DFT results

According to r²SCAN, Ga<sub>7</sub>TcSi<sub>8</sub>O<sub>28</sub> in P1, No. 1 has a net magnetization of 0.09 μB/atom.

At the r²SCAN level, ordered Li<sub>4</sub>Ba<sub>1.5</sub>Ca<sub>1.5</sub>Si<sub>2</sub>N<sub>6</sub> in C2/m, No. 12 shows an electronic dielectric permittivity ε<sub>el</sub> (r2SCAN meta-GGA) of 5.00.

According to r2SCAN+rVV10, a (110) slab of Ru<sub>8</sub>PdZn<sub>7</sub>Sb<sub>8</sub> in Fm-3m, No. 225 has a specific surface energy of 1.67 J m⁻².

At the r2SCAN+rVV10, without spin-orbit coupling, at 300 K level, Li<sub>2</sub>GeSe<sub>3</sub> in Cmc2<sub>1</sub>, No. 36 shows a m*<sub>DOS</sub>,e of 1.66 m₀ and a density of states effective mass of holes m<sub>dh</sub> of 1.33 m₀.

At the r²SCAN level, Ba<sub>2</sub>GaSnTaON<sub>2</sub> in P4/nmm, No. 129 shows a net magnetization of 0.00 μB/atom.

According to r²SCAN, Bi12TiO20 in I23 has a formation enthalpy of -1.49 eV/atom.

According to r2SCAN+U, Sr<sub>6</sub>MgFe<sub>2</sub>WO<sub>14</sub> in P4/n, No. 85 (remark: the magnetic order is undecided) has a net magnetization of 0.33 μB/atom.

According to HSE06, SbO(AsO4) in P212121 has a calculated bandgap of 4.07 eV.

At the r²SCAN level, In3O4 in Fd-3m shows a shear modulus μ of 35 GPa and a modulus of elasticity in tension of 98 GPa.

At the r²SCAN level, a (0001) slab of RhZr<sub>2</sub>Te<sub>6</sub> in P-3m1, No. 164 shows a WF of 4.98 eV.

According to r²SCAN, a (100) slab of YAgBr<sub>2</sub>Cl<sub>2</sub> in Cmmm, No. 65 has an ionization potential of 6.28 eV.

At the HSE06 level, Bi<sub>2</sub>O<sub>2</sub>Se in I4/mmm, No. 139 shows a calculated min. direct gap of 2.19 eV.

At the r²SCAN level, a (0001) slab of CuHf<sub>2</sub>N<sub>3</sub> in R-3m, No. 166 shows an ionization potential of 4.62 eV.

At the r²SCAN level, La<sub>2</sub>O<sub>3</sub> in P6<sub>3</sub>mc, No. 186 shows a compression modulus of 115 GPa. As measured, La2O3 (A-type hexagonal, P-3m1) has a bulk modulus of 113 GPa.

At the r2SCAN+rVV10 level, Al<sub>7</sub>O<sub>2</sub> in P-3m1, No. 164 shows a formation enthalpy of -1.15 eV/atom.

At the r²SCAN level, a (010) slab of LiMgZnAlS<sub>4</sub> in Pc, No. 7 shows a specific surface energy of 0.55 J m⁻².